First-principles data

the CH₄ adsorption complex on an isolated two-dimensional WSe₂ single layer (undissociated, 0.66 molecules/nm²) was studied in r2SCAN+rVV10 (remark: not checked against measurements), where its adsorption energy (negative if bound) equals -0.12 eV.
Within r2SCAN-D4/SMD//B3LYP-D4 with 12 explicit outer waters, the aqueous-phase conversion of [Ce(OH)₃(H₂O)₄]⁺ to [Ce(OH)₄(H₂O)₂] with release of H₂O and H⁺ (remark: the same calculation in ωB97M-V/SMD missed its lab check; the method's mean absolute error on like measurements is 2.6 log units) is found to have a pKa (25 °C) of 9.5.
CH₃NC(CH₃)NCH₂* → CH₃NC(CH₃)NCH* + H* on the Al-terminated RuAl(100) surface was studied in optB88-vdW//rev-vdW-DF2 (remark: not checked against measurements), where its surface reaction energy ΔE, each adsorbate in its own cell equals 0.94 eV.
Interstitial Cr in zinc-blende InAs in F-43m was studied in r2SCAN+rVV10 with HSE06 band edges (remark: a lower state may be missing; a further charge may be stable; this method missed its lab check), where its lowest stable defect charge state equals 0.00 e.